Formula  Space group  Case  Method  Result  lab value
Bi1 Sb1 U2  R-3m  -  r2SCAN+rVV10  D_calc 10.53 g/cm³; energy relative to the most stable decomposition products -15 meV/atom; cohesive energy E_c 4.85 eV/atom; DOS at E_F 0.20 per eV per atom  -
F8 Fe2 Ni1  Immm  -  PBE  D_calc 3.86 g/cm³; energy relative to the most stable decomposition products 85 meV/atom; cohesive energy E_c 4.15 eV/atom  -
Ba1 Ge2 Lu2 O8  R-3  -  r²SCAN  calculated lowest direct bandgap 4.38 eV  -
2H-WTe2  P6_3/mmc  spin polarisation off  r2SCAN+rVV10  atomic volume 26 A^3/atom  -
Eu3BiN  Pm-3m  -  PBE  calculated band gap 0.0 eV  -
Au3 Na2 Sb2  R-3m  -  r²SCAN  enthalpy of formation -0.2 eV/atom  -
As2 Fe2 O7 Sr8  R-3m  -  r²SCAN  calculated band gap 0.0 eV  -
rhombohedral LaAlO3  -  -  PBE  net spin moment 0.0 μB per atom  -
demicheleite-(Cl) (BiSCl)  Pnma  -  r2SCAN+D3  D_calc 5.93 g/cm³; energy relative to the most stable decomposition products -35 meV/atom  density = 6.04 g/cm³ (298 K, X-ray)
MoO3  Cmcm  -  r2SCAN+rVV10  enthalpy of formation -2.0 eV/atom  MoO3 (orthorhombic MoO3 type, Pnma): formation enthalpy = -180.3 kcal/mol (298 K)
Cr3 O8  P-1  -  r²SCAN  calculated band gap 0.6 eV  -
Cu1 Li2 Mn3 O8  C2/m  -  PBE  maximum local magnetic moment 2.41 μB; J_s 0.00 T; energy of the lowest non-ferromagnetic order relative to the ferromagnetic state -4 meV per magnetic atom  -